DFT results

Calculations on the homogeneous gas reaction in which SiH₂(OCH₃)₂ and AlH₃ swap ligands to yield SiH₃OCH₃ and AlH₂(CH₃O) with transition-state theory with Eckart tunneling on ωB97M-V//ωB97X-D3(BJ) (remark: not checked against measurements; overstated, as the saddle lies below the reactants) yield a log10(k∞/cm³ molecule⁻¹ s⁻¹) at 100 °C of -9.3, a log10(k∞/cm³ molecule⁻¹ s⁻¹) at 200 °C of -9.5, a log10(k∞/cm³ molecule⁻¹ s⁻¹) at 300 °C of -10.0 and a log10(k∞/cm³ molecule⁻¹ s⁻¹) at 400 °C of -10.4.
With HSE06 on r²SCAN geometries, we obtain for P substituting for N at an a-type threading edge dislocation (TED) in hexagonal gallium(III) nitride in #186 (Burgers vector 1/3⟨11-20⟩, line along [0001], glide plane (1-100), core structure: 8 ring, one defect per 10.4 Å of line) (remark: the same calculation in r2SCAN missed its lab check in Si; the clean core has a lower form, which was corrected for; the core shifts or is rebuilt, so it depends on the defects' spacing) an Eb to the dislocation (q = 0, Eb > 0 attractive) of 3.18 eV.
Calculations on a B atom (bonded to 4 H and B; 2.9 Å above the adsorbate-free surface's top heavy atom) of intact adsorbed B2H6 on clean β-Si₃N₄(0001) surface (surface coverage 0.67 nm⁻²) with r²SCAN on r²SCAN+rVV10 geometries (remark: the surface is metastable, as it has a lower form; at best metastable, as a reacted form is lower) yield a Bader atomic charge q(B) in the electronic ground state of 1.81 e, a Bader charge on B in the core-hole state, including the charge of the hole of -0.14 e and an adsorbate Bader electron gain in the core-hole state (overstates charge transfer) of 0.28.
Calculations on the band of the Si-H stretch of SiH bonded to three Si (the lower in wavenumber of 2 such; one mode per cell) at the reacting site after the step Si-H* + Mo(NtBu)2(NMe2)2 → Si-Mo(NtBu)2(NMe2)* + HNMe2 on Si(100)-(2×1), with one H on each dimer atom (1.2 nm² cell) with rev-vdW-DF2 (remark: the product may have lower forms) yield a ν̃_harm of 2062 cm^-1.
With r²SCAN, we obtain for an O atom (bonded to 1 Ga and 2 Zn; 3.50 Å from the defect) at an O vacancy with one H 2.2 Å away (charge -1; as H on metal; the missing O was bonded to 1 Ga and 3 Zn; the metals nearest to the vacant site are Zn at 1.5 Å, Zn at 1.9 Å, Zn at 2.1 Å, Ga at 2.3 Å and Ga at 3.4 Å) in amorphous oxide of Ga and Zn in the atomic ratio 1:1 (remark: not checked against measurements; a learned potential made the glass; the structure isn't a minimum in HSE06; metals trap two of the electrons; without the cell's charged background, about 0.2 eV higher per unit of positive charge; with the core hole its sign may differ) an initial-state chemical shift of the O 1s binding energy from its mean in the defect-free film of -0.11 eV and an O 1s binding energy shift without final-state effects, relative to the same atom in the absence of the defect of 0.29 eV.
With LAK ΔSCF on r²SCAN geometries, we obtain for a Zn atom (neighbours O at 1.93, 1.96, 2.08 and 2.14 Å; nearest metal In at 3.08 Å; 1.91 Å from the defect) at an O vacancy (charge +2; the missing O was bonded to 1 In, 1 Ga and 2 Zn; nearest metals Zn at 1.9 Å, Ga at 2.2 Å, In at 2.6 Å, Zn at 2.7 Å and Zn at 3.0 Å) in low-density amorphous InGaZnO₄ (4.75 g/cm³) (remark: not checked against measurements; a learned potential made the glass; includes a lasting rearrangement of the glass; without the cell's charged background, about 0.2 eV higher per unit of positive charge) a Zn 2p BE shift vs. mean Zn BE of the defect-free film of 0.08 eV.
Calculations on the dissociation of adsorbed Si₂H₆ into adsorbed SiH₃SiH₂ and H on CH₂CHCH₂-precovered Ni/Si-terminated NiSi(111) (1.7 CH₂CHCH₂/nm²) (surface cell area 1.16 nm²) with r²SCAN+rVV10//rev-vdW-DF2 (remark: the same calculation in rev-vdW-DF2 missed its lab check on clean surfaces' barriers; the top lies below the separated reactants or products) yield a reverse activation energy relative to the separately adsorbed products of 1.44 eV and an ETS relative to the gas-phase reactant of -0.53 eV.
Calculations on NH₃* → NH₂* + H*, Ru(10-15), 1.2 chd nm⁻² precoverage (1.69 nm² cell, chd: 1,3-cyclohexadiene) with r²SCAN+rVV10//rev-vdW-DF2 (remark: the same calculation in rev-vdW-DF2 missed its lab check on clean surfaces' barriers) yield an activation barrier relative to the adsorbed reactant of 0.92 eV and a reverse activation energy relative to the separately adsorbed products of 1.69 eV.
Calculations on an O atom (bonded to 3 In; to 4 In without the defect; 1.90 Å from the defect) at an O vacancy (charge +2; the missing O was bonded to 4 In; nearest metals In at 2.3 Å, In at 2.5 Å, In at 2.5 Å, In at 2.7 Å and In at 3.7 Å) in a-In₂O₃ with r²SCAN (remark: not checked against measurements; a learned potential made the glass; without the cell's charged background, about 0.2 eV higher per unit of positive charge; with the core hole its sign may differ) yield an initial-state chemical shift of the O 1s binding energy from its mean in the defect-free film of 0.06 eV and an O 1s binding energy shift without final-state effects, relative to the same atom in the absence of the defect of -0.10 eV.
Calculations on In diffusion via vacancies in tetragonal dititanium nitride in #136 (substitutional on the Ti site, paired with V_Ti) with r²SCAN (remark: not checked against measurements; the host rearranges differently round the pair and the lone vacancy) yield a vacancy–solute binding energy, positive for attraction of 1.11 eV.
With r²SCAN+rVV10, we obtain for the band of the umbrella of CH3 bonded to Al (one mode per cell) at the reacting site after the step SiMe3* → SiMe2* + Me* (earlier: SiMe3(NMe2) dissociates at its bond to NMe2) on clean Al(111) surface (cell area 1.1 nm²) (remark: such values missed their lab check in r2SCAN+rVV10; the product may have lower forms) a ν̃_harm of 1185 cm^-1 and a harmonic wavenumber with deuterium substituted for hydrogen of 923 cm^-1.
With r²SCAN ΔSCF on r²SCAN+rVV10 geometries, we obtain for a surface Zr atom (bonded to 7 O, and to F of the adsorbate; 1.7 Å below the adsorbate-free surface's top heavy atom) beside intact adsorbed BF3 on hydroxylated (-111) surface of monoclinic ZrO₂ with 4.5 bridging OH groups per nm² (surface coverage 0.75 nm⁻²) (remark: its lab check passed, but had no case like this; its calibration, in a metal, may not carry over; a bond of the surface opens; less sure for a transition metal in a compound) a BE(Zr 3d5/2) relative to E_vac of the surface prior to adsorption (single-line experimental calibration) of 186.44 eV.
With LAK on r²SCAN geometries, we obtain for an O atom (bonded to 1 In and 2 Ga at 1.88 to 2.21 Å) in amorphous In-Ga-Zn oxide (In:Ga:Zn = 3:2:1) (defect-free, quenched sample 6) (remark: such values missed their lab check; a learned potential made the glass) a nuclear quadrupole coupling constant C_Q of ¹⁷O of 4.83 MHz.
Calculations on an O atom (bonded to 1 Ga and 2 Zn; 2.99 Å from the defect) at interstitial H (charge -1; as H on metal; nearest metals Zn at 1.7 Å, Ga at 1.7 Å, Zn at 2.5 Å, Zn at 2.9 Å and Zn at 3.1 Å) in a-InGaZnO (In:Ga:Zn = 1:3:6) with r²SCAN (remark: not checked against measurements; a learned potential made the glass; usually not the lowest form at this charge; without the cell's charged background, about 0.2 eV higher per unit of positive charge; with the core hole its sign may differ) yield an initial-state chemical shift of the O 1s binding energy from its mean in the defect-free film of -0.53 eV and an O 1s binding energy shift without final-state effects, relative to the same atom in the absence of the defect of 0.00 eV.
Calculations on the gas-phase formation of BBrCl₂ and HCl from BCl₃ and HBr by protonolysis with transition-state theory with Eckart tunneling on ωB97M-V//ωB97X-D3(BJ) (remark: this method missed its lab check on rates) yield a high-pressure-limit log₁₀(reaction efficiency per collision) at 100 °C of -17.2, a high-pressure-limit log₁₀(reaction efficiency per collision) at 200 °C of -14.3, a high-pressure-limit log₁₀(reaction efficiency per collision) at 300 °C of -12.4 and a high-pressure-limit log₁₀(reaction efficiency per collision) at 400 °C of -11.0.
With TASK on r²SCAN geometries, we obtain for ZnTe (F-43m) with a substitutional indium concentration of 1.1×10²¹ cm⁻³ (6.25% of the zinc sublattice) (periodic dopant array, charge state q = 0, cell fixed to the undoped r2SCAN+rVV10 lattice, no SOC) (remark: not checked against measurements; the conduction band edge is ill-defined) a dopant-induced shift of the lowest split conduction-band-edge level in the minority spin channel of -0.299 eV, a minority-spin spectral weight of the lowest CBM sublevel of 48 %, a doping-induced conduction-band-edge shift ΔEc for the second-lowest split component (minority spin) of 0.139 eV and a minority-spin spectral weight of the second-lowest CBM sublevel of 50 %.
Calculations on SnS-structured monolayer SnSiSSe with Si and S uppermost and Sn and Se lowermost (with the polar displacement along the diagonal, on its own relaxed lattice) with r²SCAN+rVV10 (remark: not checked against measurements; the gap closes away from the polar form, so it's sensitive to the k-mesh) yield a total-energy difference E − E(polar) of 161.83 meV per 4-atom cell.
With HSE06 on r²SCAN geometries, we obtain for an O atom (bonded to 1 In and 2 Ga; 3.96 Å from the defect) at an O vacancy holding one H (charge -1; as H on metal; the missing O was bonded to 1 In and 2 Ga; nearest metals Ga at 1.7 Å, In at 1.9 Å, Ga at 2.1 Å, Ga at 3.1 Å and Ga at 3.6 Å) in amorphous oxide of In and Ga in the atomic ratio 1:5 (remark: such values missed their lab check; a learned potential made the glass; metals trap two of the electrons, and in HSE06 such forms are almost never as stable as charge +1) a nuclear quadrupole coupling constant C_Q of ¹⁷O of 4.70 MHz.
Calculations on the point defect Moᵢ in tetragonal moly disilicide in #139 (non-split, open-site interstitial, lowest E_f of those found) with RPBE + dilute-defect thermodynamics with r²SCAN vibrations (remark: not checked against measurements; may not be converged with the cell's size) yield a log10 of the equilibrium defect concentration per lattice site at 400 °C in the stoichiometric crystal of -64.9, a log₁₀ of the thermal-equilibrium defect concentration per lattice site at 400 °C for an 0.2 at.% Mo excess of -45.4 and a log₁₀ of the thermal-equilibrium defect concentration per lattice site at 400 °C for an 0.2 at.% Si excess of -77.5.
Calculations on the reaction Si-H + HBr → Si-Br + H2 of one molecule with one Si-H bond in hydrogenated amorphous Si network (H₁₂Si₁₀₈) in which 10% of the atoms are H (at one representative 1.5 Å bond, attacked Si with bond lengths Si–H 1.50 Å and Si–Si 2.38, 2.39 and 2.41 Å, leaving H bonded to 1 Si) with r²SCAN on r²SCAN+rVV10 geometries (remark: the same calculation in r2SCAN+rVV10 missed its lab check on reaction energies; a learned potential made the glass; some cells of the glass have a lower form) yield a reaction energy (relative to the gas-phase molecule and pristine glass, by-product in the gas phase, negative if exothermic) of 0.21 eV.
Calculations on the reaction of Ni(tmeda)Cl₂ with F in the gas phase to form Ni(CH₃N(CH₃)CH₂CHN(CH₃)CH₃)Cl₂ + HF (tmeda: tetramethylethylenediamine) with ωB97M-V//ωB97X-D3(BJ) (remark: this method missed its lab check on activation energies; spin-contaminated; part of the path wasn't followed, so the barrier may be higher) yield a Δ‡H at 298 K (doublet PES, referenced to separated reactants) of -100.2 kJ mol⁻¹.
Calculations on the (Zn_Al + C_N) complex in 2H-aluminium nitride (charge -1, spin 1/2, about C3v symmetry, nucleus: Zn with 3 N at 2.00 Å and 1 C at 2.12 Å, part of the defect, 2.12 Å from the atom with the most spin) with DD-PBE0 on HSE06 geometries yield a CQ(⁶⁷Zn) of 30.4 MHz and a ∫(ρ↑ − ρ↓) dV over the atom's Voronoi cell of 0.107 electrons.
With rev-vdW-DF2, we obtain for the reaction N2H4* → 2 NH2* on Mo(110) precovered with 5.3 Cl per nm² (1.12 nm² cell) (remark: this method missed its lab check on clean surfaces' barriers; the layer rearranges into a higher form than its reference, and a lower one may exist) an activation barrier relative to the adsorbed reactant of 0.27 eV, a reverse activation energy relative to the separately adsorbed products of 2.56 eV and a change in apparent activation energy relative to the clean surface, both measured from the gas phase of 0.26 eV.
Calculations on acid-promoted Si-O bond cleavage of Si(CH₂CH₂CF₃)(OH)₂-OSiH₃ by H₃O⁺ in aqueous solution, a cluster model for low-k dielectrics and silane monolayers (with 3 extra explicit water molecules and 1 M etchant, via an associative route) with ωB97M-V/C-PCM//B3LYP-D4 (remark: this method missed its lab check; probably too high, as the hydronium must stay beside the bond) yield a ΔG(separated reactants → reactant complex) at 25 °C of 43.8 kJ mol⁻¹, a free energy of TS1 with respect to the isolated reactants at 25 °C (Si–O formation with 2 H transfers) of 95.4 kJ mol⁻¹, a free energy ΔG of the reaction intermediate referenced to infinitely separated reactants (adduct, 25 °C) of 83.0 kJ mol⁻¹, a ΔG(TS2, Si–O cleavage + H transfer) vs. separated reactants at 25 °C of 102.5 kJ mol⁻¹ and a ΔG of the product complex vs. separated reactants (25 °C) of 58.0 kJ mol⁻¹.